Q: What does DFT-r2SCAN give for the Y_{La} defect in hexagonal LaAuSi (space group #187) (substitution level 1/8)?
A: The lattice constant a is 4.323 Å, the lattice constant c is 4.280 Å, the mean distance from the doped site to its 12 nearest neighbours is 3.250 Å and the change in volume per atom is -1.303 %.

Task: estimate the DFT-r2SCAN result for Tl substituting for Al in RuAl2 (space group Fddd) (3.12% Tl).
Answer: lattice constant a 4.730 Å, lattice constant b 8.022 Å, lattice constant c 8.814 Å, mean distance from the doped site to its 10 nearest neighbours 2.739 Å and change in volume per atom 1.394 %

Q: What does DFT-PBEsol give for monoclinic Ti₄Co₃Pt (space group #12)?
A: The lattice constant a is 7.259 Å, the lattice constant b is 4.302 Å, the lattice constant c is 7.084 Å, the density is 8.762 g/cm³, the mean distance to the nearest neighbour is 2.495 Å and the mean distance from Pt to its 14 nearest neighbours is 2.780 Å.

Q: What does DFT-r2SCAN give for tetragonal Ta₈Ni (space group #139)?
A: The lattice constant a is 9.581 Å, the lattice constant c is 3.377 Å, the density is 16.14 g/cm³, the mean distance to the nearest neighbour is 2.791 Å and the shortest distance between two atoms is 2.782 Å.

Q: What does r²SCAN+D3(BJ) give for Al2Se5 (space group C2/m)?
A: The lattice constant a is 12.76 Å, the lattice constant b is 3.774 Å and the lattice constant c is 9.011 Å.

Q: What does DFT-r2SCAN give for trigonal TlCdSbCl₆ (space group #149)?
A: The lattice constant a is 6.888 Å, the lattice constant c is 6.911 Å, the density is 3.808 g/cm³, the mean distance to the nearest neighbour is 2.711 Å and the shortest distance between two atoms is 2.647 Å.

Q: What does DFT-HSE06 give for Si substituting for O in cubic Y2O3 (space group Ia-3) (1 in 24)?
A: The lattice constant a is 10.67 Å, the mean distance from the doped site to its 4 nearest neighbours is 2.509 Å and the change in volume per atom is 2.323 %.

Q: What does DFT-r2SCAN give for tetragonal Fe₅Co₂Pd₂Ni (space group #123)?
A: The lattice constant a is 2.727 Å and the lattice constant c is 16.61 Å.

Q: What does DFT-r2SCAN give for the P_{N} defect (site 3 of 6) in tetragonal ordered Zr₀.₅Ti₀.₅N (space group #99) (substitution level 1/24)?
A: The lattice constant a is 3.171 Å, the lattice constant c is 13.40 Å, the mean distance from the doped site to its 6 nearest neighbours is 2.387 Å and the change in volume per atom is 2.719 %.

Task: estimate the DFT-r2SCAN result for the Zn_{Ga} defect in tetragonal GaAl₂BN₄ (space group #82) (substitution level 1/5).
Answer: lattice constant a 4.218 Å, lattice constant c 8.439 Å, mean distance from the doped site to its 4 nearest neighbours 1.985 Å and change in volume per atom 0.187 %

Q: What does DFT-r2SCAN give for monoclinic Ba₃Au₂Ge₄ (space group #12)?
A: The lattice constant a is 12.57 Å, the lattice constant b is 4.444 Å, the lattice constant c is 9.135 Å, the density is 7.164 g/cm³, the mean distance to the nearest neighbour is 2.873 Å and the β of the conventional cell is 95.11 °.

Task: estimate the DFT-r2SCAN result for orthorhombic Ti₃GaC (space group #63).
Answer: lattice constant a 3.133 Å, lattice constant b 10.67 Å, lattice constant c 8.402 Å, density 5.327 g/cm³, mean distance to the nearest neighbour 2.231 Å and mean distance from Ti to its 2 nearest neighbours 2.118 Å

Task: estimate the DFT-r2SCAN result for PdAu3Sn6 (space group P3m1).
Answer: lattice constant a 4.539 Å, lattice constant c 13.24 Å, density 9.910 g/cm³, mean distance to the nearest neighbour 2.804 Å and shortest distance between two atoms 2.719 Å

Q: What does DFT-r2SCAN give for rhombohedral Ta₂W₃ (space group #166)?
A: The lattice constant a is 4.526 Å and the lattice constant c is 14.05 Å.

Task: estimate the DFT-r2SCAN result for Ir substituting for Pt (next to 8 Pt and 4 Zn) in Pt5Pd2Zn (space group I4/mmm) (1 in 25).
Answer: lattice constant a 3.890 Å, lattice constant c 15.73 Å, mean distance from the doped site to its 12 nearest neighbours 2.723 Å and change in volume per atom -0.173 %

Task: estimate the DFT-r2SCAN result for the Nb_{Ti} defect in cubic ordered Zr₀.₇₅Ti₀.₂₅O₂ (space group #215) (substitution level 1/4).
Answer: lattice constant a 5.086 Å and change in volume per atom 0.494 %